Calculated properties

## AgHg₂GaS₂Se₂ (Cm, No. 8)
DFT (r2SCAN) results
ΔE_f: -0.35 eV/atom

## GaAlSbAs (Pmm2, No. 25)
hybrid DFT (HSE06) results
theoretical lowest direct band-gap energy E_dir: 0.983 eV

## Ga2Al2Se3S (P3m1)
HSE06@PBE results
theoretical VBM–CBM gap: 1.76 eV

## UNi₄Zn (F4̄3m, No. 216), +0.8% biaxial strain in the (001) plane
DFT (r2SCAN) results
V/N: 13.1 Å3/atom

## C₁₁H₁₂FIN₄O₃ (P1, No. 1)
HSE12s+SOC results
average electron effective mass: 1.67 mₑ

## NiAl₃ (nickel trialuminide) (Pmmm, No. 47), -1.6% biaxial strain in the (001) plane
PET-OMAD-S (machine-learned potential) results
V/N: 13.6 Å3/atom

## K₂CuAuI₆ (I4/mmm, No. 139)
DFT-LDA results
remark: doubtful: the gap is so narrow that the bands may be inverted
average electron effective mass: 0.17 mₑ

## FeIn₂S₄ (iron indium sulfide) (I4̄, No. 82)
hybrid DFT (HSE06) results
largest local spin magnetic moment μ_spin: 3.557 μ_B

## HfZr₅C₃N₃ (Cm, No. 8), -3.6% biaxial strain in the (001) plane, other dimensions held
DFT (r2SCAN) results
avg. NN distance r_NN: 2.229 Å
shortest C–neighbor distance in the first coordination shell: 2.217 Å
longest C–neighbour distance in the first coordination sphere: 2.321 Å

## C₁₂H₁₂N₂Se₂ (P1̄, No. 2), at 3 GPa
HISS+SOC results
theoretical VBM–CBM gap: 3.24 eV

## Cs₂N₃Br (P4/mbm, No. 127)
DFT-LDA results
remark: doubtful
average electron effective mass: 0.67 mₑ

## C₁₂H₄P₂Se₂ (P1̄, No. 2), at 4 GPa
HSEsol results
theoretical VBM–CBM gap: 0.88 eV

## Sr4Hf3O10 (I4/mmm)
DFT (r2SCAN) results
V/N: 14.4 Å3/atom

## MgHgMn₂Te₄ (R3m, No. 160)
DFT (r2SCAN) results
remark: not the ground state
ΔE_f: -0.59 eV/atom

## AgBC₄N₄ (silver tetracyanoborate) (P4̄3m, No. 215)
hybrid DFT (HSE06) results
average electron effective mass: 2.37 mₑ

## NiPtTe10 (C2/m), -2% biaxial strain in the (001) plane
SevenNet-l3i5 (machine-learned potential) results
strain-induced change in total energy: 3.322 meV atom⁻¹
avg. in-plane stress (+ = tension): -0.917 GPa

## Sc₂W₂BC₂ (P1, No. 1), +1.6% biaxial strain in the (001) plane, other dimensions held
hybrid DFT (HSE06) results
DOS near E_F (about ±0.4 eV): 0.330 states/eV per atom
strain-induced change in total energy: 9.736 meV atom⁻¹
avg. in-plane stress (+ = tension): 7.101 GPa

## Ba₂IrO₆ (Fm3̄m, No. 225), +4.5% biaxial strain in the (110) plane
PET-OMat-S (machine-learned potential) results
strain-induced change in total energy: 14.05 meV atom⁻¹
avg. in-plane stress (+ = tension): 2.959 GPa

## ScPt₂Ge (Cmcm, No. 63)
DFT (PBEsol) results
V/N: 16.3 Å3/atom

## CuScTe2 (I-42d)
DFT-LDA results
remark: doubtful
hole eff. mass (directional harmonic avg.): 1.643 mₑ

## LaIr₂GeSi (I4mm, No. 107)
DFT (PBEsol) results
ΔE_f: -0.94 eV/atom

## Ta3NbN5 (Cm)
DFT (r2SCAN) results
DOS near E_F (about ±0.2 eV): 0.172 states/eV per atom

## La₂YIn₃Se₆ (C2/m, No. 12)
DFT (PBEsol) results
hole eff. mass (directional harmonic avg.): 0.240 mₑ
G_H: 21.12 GPa
Young's modulus (Voigt–Reuss–Hill average): 53.78 GPa
Poisson's ratio ν_H in the Hill approximation: 0.273
polycrystalline longitudinal elastic wave velocity v_l: 3.473 km s⁻¹

## MgCdHg₂S₄ (Pmm2, No. 25), on the lattice of MgCdHg2Se4
DFT (PBEsol) results
G_H: 18.72 GPa
Young's modulus (Voigt–Reuss–Hill average): 46.51 GPa
Poisson's ratio ν_H in the Hill approximation: 0.242
polycrystalline longitudinal elastic wave velocity v_l: 3.341 km s⁻¹
S-wave velocity of the polycrystalline material: 1.949 km s⁻¹